DFT results

1. silicon dioxide in P2$_1$/c: DFT (r2SCAN) effective LO phonon energy ħω_LO 104 meV